Q: What does ωB97X-D3(BJ) give for gaseous Mo(OH)3 (name: trihydroxomolybdenum)?
A: The zero-point energy is 1.079 eV, the lowest harmonic wavenumber is 149 cm-1 and the highest harmonic wavenumber is 3870 cm-1.

Q: What does r2SCAN with HSE06 band edges + a hydrogenic model with r2SCAN's band mass give for Ge$_{\mathrm{As}}$ in zinc blende BAs (remark: this method missed its lab check)?
A: The transition level above valence band (0/-1) is 0.07 eV and the transition level below conduction band (0/-1) is 1.76 eV.

Task: estimate the r2SCAN on r2SCAN+rVV10 geometries result for a Cl atom (bonded to Mg of the surface) of reacted SiMe3Cl (split into C3H9Si (on O) and Cl (on Mg)) on MgO(100) (clean surface) (adsorbed at a surface density of 0.71 × 10¹⁴ per cm²) (remark: other products may be lower).
Answer: Bader charge of Cl (ground state) -0.87 e, Bader charge of Cl (with the core hole, counting its charge) -0.01 e and adsorbate's gain of Bader electrons with the core hole (which overstates the charge transfer) 0.11

Q: What does ωB97M-V//ωB97X-D3(BJ) give for the gas-phase ion-pair formation e⁻ + GeH2(SiH3) → GeH2⁻ + SiH3⁺ + e⁻ (remark: not checked against measurements)?
A: The thermochemical threshold energy at 0 K is 8.98 eV.

Q: What does ωB97M(2)//PBE0-D3(BJ) give for the gas-phase reaction [In(OH)3]2 → 2 In(OH)3 (remark: not checked against measurements)?
A: The dissociation enthalpy at 298 K is 205.7 kJ/mol.

Task: estimate the RPBE//r2SCAN+rVV10 result for the reaction HfCl4 → HfCl3* + Cl* (dissociative adsorption) on bare GaN(10-10) (0.99 nm² cell) (remark: r2SCAN+rVV10 missed its lab check on barriers).
Answer: activation barrier (from the adsorbed state) 0.09 eV, transition-state energy (relative to the separated reactants) -1.68 eV and reverse barrier 0.02 eV

Q: What does DFT (r2SCAN) give for an O atom (bonded to 1 In, 2 Ga and 1 Zn; to 2 Ga and 1 Zn without the defect; 2.41 Å from the defect) at interstitial H (charge -1; as H on metal; nearest metals Ga at 1.7 Å, Zn at 1.7 Å, Ga at 2.5 Å, Zn at 2.7 Å and Ga at 3.0 Å) in amorphous In-Ga-Zn oxide (In:Ga:Zn = 1:2:1) (remark: such values missed their lab check; a learned potential made the glass; usually not the lowest form at this charge; includes a lasting rearrangement of the glass)?
A: The quadrupole coupling C_Q of ¹⁷O is 1.82 MHz and the field-gradient asymmetry η is 0.40.

Q: What does DFT (r2SCAN) give for a regular Si-O bond near the interface of orthorhombic Hf0.5Zr0.5O2(100) on amorphous SiO2 (0.6 Å into the amorphous SiO2 from interface 1, total charge 0, reaction: among the atoms of Si-O + H2O, a step that breaks Hf-O, Hf-O and O-H and forms Hf-O and O-H) (remark: one path at one site in one model; a more direct path may be much lower; not checked against measurements)?
A: The energy of the transition state relative to the neutral site alone and H2O in the gas is 0.79 eV.

Task: estimate the HSE06-D3(BJ)//r2SCAN+rVV10 result for the etch step (*O)SiF3 + HCl(g) → *OH + SiClF3(g) (HCl breaking the last Si-O back bond) on α-cristobalite SiO$_{2}$(101) surface with 4.9 single silanols/nm² (cell area 1.63 nm²).
Answer: theoretical gap of the thin slab with its surface states (before the step) 7.75 eV, highest occupied level of the slab (before the step, relative to vacuum) -9.20 eV, lowest unoccupied level of the slab (before the step, relative to vacuum) -1.45 eV, theoretical gap of the thin slab with its surface states (after the step, with any gaseous product gone) 7.76 eV, highest occupied level of the slab (after the step, with any gaseous product gone, relative to vacuum) -9.21 eV and lowest unoccupied level of the slab (after the step, with any gaseous product gone, relative to vacuum) -1.45 eV

Task: estimate the PBEsol ΔSCF on r2SCAN+rVV10 geometries result for a Cl atom (in Cl3Si; bonded to Si; one of 2 alike) of reacted SiCl4 (split into Cl3Si (on Al and N) and Cl (on Al)) on AlN(10$\bar{1}$0) (clean surface) (adsorbed at a surface density of 1.08 × 10¹⁴ per cm²) (remark: its lab check passed, but had no case like this; other products may be lower).
Answer: core-level Cl 2p3/2 binding energy (from the vacuum level of the adsorbate-free surface, calibrated to one measured line) 204.89 eV

Q: What does CCSD(T)//PBE0-D3(BJ) give for the gas-phase reaction GaMe2(NiPr2) → GaMe2(NHiPr) + propene (remark: not checked against measurements)?
A: The activation enthalpy at 298 K (one step) is 276.7 kJ/mol.

Q: What does scalar-relativistic r2SCAN give for a neutral H atom interacting with a neutral Ar atom in vacuum (collision: head-on, energy: CM frame, electronic state: lowest found) (remark: not checked against measurements)?
A: The distance of closest approach (at 1 eV) is 1.628 Å, the distance of closest approach (at 3 eV) is 1.257 Å, the distance of closest approach (at 10 eV) is 0.894 Å, the distance of closest approach (at 30 eV) is 0.655 Å, the distance of closest approach (at 100 eV) is 0.4357 Å and the distance of closest approach (at 300 eV) is 0.2564 Å.

Task: estimate the rev-vdW-DF2 result for the surface reaction CH$_{3}$CHO_ads → CH$_{3}$CO_ads + H_ads on NiSi(111), Ni/Si termination.
Answer: C-H distance in the transition state (breaking bond) 1.67 Å, magnitude of the transition state's imaginary frequency (rigid slab) 744 cm-1, net Bader charge on the adsorbate in the transition state -1.58 e and zero-point correction to the forward barrier -0.16 eV

Q: What does ωB97M-V//ωB97X-D3(BJ) give for the gas-phase dissociation HfCp2F2 → HfCp2F + F (remark: not checked against measurements)?
A: The bond dissociation energy at 0 K is 6.28 eV.

Q: What does r2SCAN+rVV10 on r2SCAN geometries give for one impact of a neutral 25 eV Ar atom on clean Si(100)-p(2×2) with buckled dimers (normally incident on a substrate at 0 K, aimed 0.1 Å off the outermost silicon atom, along a line 0.10 Å from top-layer silicon and 1.82 Å from silicon 1.4 Å beneath the top) (remark: not checked against measurements; one trajectory, not a mean)?
A: The lasting energy change (of the relaxed slab and whatever left it, at rest, over the untouched slab and the free projectile) is 3.23 eV.

Q: What does DFT (r2SCAN) give for an O vacancy holding one H in amorphous In-Ga oxide (In:Ga = 1:5) (charge 0, as a hydroxyl whose O is bonded to Ga at 1.92 Å, In at 2.13 Å, with the next O 2.42 Å from H) (remark: a learned potential made the glass)?
A: The O-H bond length is 0.982 Å and the Bader charge of H is 0.53 e.